DFT results

rock salt NaBr | rSCAN | hole effective mass (harmonic mean over directions): 1.014 m_e
monoclinic Ba<sub>2</sub>LaNbO<sub>6</sub> in C2/m, +0.75% biaxial strain in the (010) plane | PBEsol (remark: doubtful) | hole effective mass (harmonic mean over directions): 3.123 m_e
In2Ga2P3As in R3m, -3% uniaxial strain along [0001] | rSCAN | hole effective mass (harmonic mean over directions): 0.190 m_e
monoclinic B<sub>4</sub>N<sub>3</sub>P in Cm, +1.5% biaxial strain in the (001) plane | PBEsol | hole effective mass (harmonic mean over directions): 0.359 m_e | strain energy: 6.522 meV atom⁻¹ | mean biaxial stress (tension positive): 9.490 GPa
CsRbSiBrI5 in Imm2 | PBE (remark: doubtful) | hole effective mass (harmonic mean over directions): 0.904 m_e
rhombohedral Al<sub>2</sub>Se<sub>3</sub> in R3, +2.25% biaxial strain in the (0001) plane | PBEsol | hole effective mass (harmonic mean over directions): 1.299 m_e | strain energy: 6.381 meV atom⁻¹ | mean biaxial stress (tension positive): 1.856 GPa
orthorhombic Li<sub>2</sub>BiNbO<sub>6</sub> in Amm2 | revPBE | hole effective mass (harmonic mean over directions): 3.322 m_e
trigonal Ga<sub>3</sub>AlP<sub>4</sub> in P3m1, on the lattice of Ga3AlAs4 | r²SCAN | hole effective mass (harmonic mean over directions): 0.253 m_e
Mg2ZrSiO6 in R3 | r²SCAN (remark: doubtful) | hole effective mass (harmonic mean over directions): 2.610 m_e
orthorhombic YSc<sub>2</sub>In<sub>2</sub>N<sub>5</sub> in Immm, +1% biaxial strain in the (100) plane | PBEsol | hole effective mass (harmonic mean over directions): 0.420 m_e | strain energy: 2.861 meV atom⁻¹ | mean biaxial stress (tension positive): 3.864 GPa
trigonal ScGeBi<sub>3</sub>Se<sub>7</sub> in P3m1 | r²SCAN+rVV10 | hole effective mass (harmonic mean over directions): 0.495 m_e
trigonal TiO<sub>2</sub> in P3<sub>2</sub>21, -2.4% biaxial strain in the (11-20) plane | r²SCAN (remark: doubtful) | hole effective mass (harmonic mean over directions): 1.833 m_e [expt.: unstrained TiO2 (anatase, I41/amd): hole mass = 0.8 m_e]
rhombohedral Sc<sub>2</sub>InAlN<sub>4</sub> in R-3m | mBJ | hole effective mass (harmonic mean over directions): 0.753 m_e
tetragonal MgLaScO<sub>4</sub> in I4mm | mBJ | hole effective mass (harmonic mean over directions): 3.032 m_e
Cu<sub>2</sub>WS<sub>2</sub>Se<sub>2</sub>, 2D sheet, -0.8% biaxial strain in its plane | LDA | hole effective mass (harmonic mean over directions): 0.493 m_e
tetragonal Sr<sub>3</sub>HfZr<sub>2</sub>O<sub>9</sub> in P4/mmm | revTPSS (remark: doubtful) | hole effective mass (harmonic mean over directions): 1.224 m_e